RuCoPtNi (P4mm)
functional: MACE-MPA-0 (machine-learned potential)
volume: 12.9 Å3/atom

WMo3N4 (P-6m2)
functional: PBEsol
volume: 9.9 Å3/atom